Computed values

compound & symmetry & case & expt. & method & remark & theoretical band gap [eV] \\
\hline
LaY3Ag4O4 & I4mm & - & - & DFT-PBEsol & - & 0.00 \\
Nb8In (110) & No. 139 & t_film = 13.9 Å & - & DFT-PBEsol & - & 0.00 \\
MgZrZn2 & P4/mmm & (110) surface, 6.5 Å film & - & DFT-PBEsol & - & 0.00 \\
CuGa2PSe2 & No. 119 & - & - & DFT-HSE06 & - & 1.28 \\
EuCoO3 (001) & No. 62 & t_film = 10.5 Å & - & DFT-HSE06 & doubtful & 1.97 \\
K3Na3Bi2 (11-20) & No. 156 & t_film = 5.6 Å & - & HSEsol & - & 0.66 \\
Sc4CS3 (100) & No. 139 & t_film = 12.6 Å & - & DFT-HSE06 & - & 0.00 \\
Y4AsTe3 (100) & No. 139 & t_film = 12.0 Å & - & rev-vdW-DF2 & - & 0.00 \\
Sc4Ag2ZnGa (11-20) & No. 166 & t_film = 7.1 Å & - & DFT-PBEsol & - & 0.00 \\
chromium aluminum carbide (11-20) & No. 166 & t_film = 5.6 Å & bulk Cr2AlC (MAX phase, P63/mmc): band gap = 0 eV (a metal, no gap) & DFT-r2SCAN & - & 0.00 \\
InAl2P2Sb & No. 119 & - & - & DFT-HSE06 & - & 1.63 \\
Hg2ZnSTe2 (100) & No. 119 & t_film = 4.3 Å & - & HSEsol & - & 1.70 \\
Ra2SrPo3 (10-10) & No. 164 & t_film = 8.7 Å & - & TM & - & 1.12 \\
Ba4PtP (001) & No. 15 & t_film = 9.5 Å & - & DFT-HSE06 & - & 0.00 \\
VW8 & I4/mmm & (100) surface, 14.1 Å film & - & HISS & - & 0.00 \\
strontium tellurate & - & (100) slab, ca. 8 Å thick & - & DFT-r2SCAN & - & 1.99 \\
ScRuNiZn (110) & No. 216 & t_film = 6.4 Å & - & DFT-HSE06 & - & 0.00 \\
SrAg3Ga (100) & No. 107 & t_film = 7.0 Å & - & DFT-HSE06 & - & 0.00 \\
RuCo2Rh3Al6 & Pmm2 & - & - & vdW-DF2 & - & 0.00 \\
Ag2HgGeS2Se2 & No. 1 & - & - & CAM-B3LYP & - & 3.42 \\
BaFeSi3 (100) & No. 107 & t_film = 10.6 Å & - & HISS & - & 0.00 \\
MgScPd4Sn2 (11-20) & No. 166 & t_film = 4.6 Å & - & DFT-HSE06 & - & 0.00 \\
CuCd2GaS4 & No. 8 & - & - & DFT-PBEsol & doubtful: the gap is so narrow that the bands may be crossed or inverted & 0.03 \\
La3Rh2PtSn3 (10-10) & No. 189 & t_film = 6.5 Å & - & DFT-PBEsol & - & 0.00 \\